Computed values

Task: estimate the r2SCAN on HSE06 geometries result for the Ca_Al-B_Al associate in w-AlN (charge +1, spin 1, about C1 symmetry, nucleus: Al with 4 N at 1.86 to 1.91 Å, 4.52 Å from the atom with the most spin).
Answer: quadrupole coupling eQVzz/h of ²⁷Al 6.01 MHz and net spin on the atom (in its Voronoi cell) -0.005 electrons